Calculated properties

We ran r²SCAN on a neutral Ga vacancy (site 2 of 3) in La2Pd3AuGa4 (P-4m2) (30-atom cell) and found that its mean outward shift of the defect site's first shell of neighbours is -0.099 Å and its largest shift of a host atom is 0.150 Å.
We ran r²SCAN on a neutral arsenic monovacancy (site 1 of 3) in In$_{6}$PAs$_{5}$ (R3, No. 146) (24-site supercell) and found that its mean outward shift of the defect site's first shell of neighbours is -0.219 Å and its largest shift of a host atom is 0.749 Å.
When a neutral sulfur-on-selenium antisite defect (site 1 of 3) in ordered Sc$_{2}$S$_{0.5}$Se$_{2.5}$ (C2/m, No. 12) (30-site supercell) is calculated with r²SCAN, the mean outward shift of the defect site's first shell of neighbours is -0.072 Å and the largest shift of a host atom is 0.075 Å.
When a neutral Se-on-Te antisite (site 3 of 3) in Pt4S2Se3Te3 (Pm) (24-atom cell) is calculated with GGA-PBEsol, the mean outward shift of the defect site's first shell of neighbours is -0.028 Å and the largest shift of a host atom is 0.079 Å.
We ran r²SCAN on a neutral O vacancy (site 2 of 6) in Al4GeSiO10 (Amm2) (48-atom cell) and found that its mean outward shift of the defect site's first shell of neighbours is -0.070 Å and its largest shift of a host atom is 0.101 Å.
When a neutral zinc monovacancy in MnZnSnSe$_{4}$ (Imma, No. 74) (28-site supercell) is calculated with r²SCAN, the mean outward shift of the defect site's first shell of neighbours is 0.018 Å and the largest shift of a host atom is 0.093 Å.
We ran r²SCAN on a neutral Pb-on-Na antisite (site 2 of 2) in Na2PbCdCl6 (R3) (30-atom cell) and found that its mean outward shift of the defect site's first shell of neighbours is 0.106 Å and its largest shift of a host atom is 0.209 Å.
We ran r2SCAN+rVV10 on a neutral tellurium monovacancy (site 3 of 5) in HfPd$_{4}$Te$_{5}$Se$_{5}$ (P3m1, No. 156) (45-site supercell) and found that its mean outward shift of the defect site's first shell of neighbours is -0.048 Å and its largest shift of a host atom is 0.193 Å.
When a neutral iron-on-tantalum antisite defect in Ta$_{4}$FeP (P4/mcc, No. 124) (24-site supercell) is calculated with r²SCAN (remark: doubtful), the mean outward shift of the defect site's first shell of neighbours is -0.017 Å and the largest shift of a host atom is 0.098 Å.
We ran GGA-PBEsol on a neutral silicon monovacancy in MgTl$_{2}$SiTe$_{4}$ (I$\bar{4}$2m, No. 121) (32-site supercell) and found that its mean outward shift of the defect site's first shell of neighbours is -0.447 Å and its largest shift of a host atom is 0.609 Å.
When a neutral gallium monovacancy (site 2 of 7) in Ga$_{7}$P$_{3}$AsSb$_{3}$ (P1, No. 1) (42-site supercell) is calculated with r²SCAN, the mean outward shift of the defect site's first shell of neighbours is -0.509 Å and the largest shift of a host atom is 2.134 Å.
We ran r²SCAN on a neutral N vacancy (site 2 of 3) in Ta3W2N5 (P-6m2) (40-atom cell) and found that its mean outward shift of the defect site's first shell of neighbours is -0.020 Å and its largest shift of a host atom is 0.043 Å.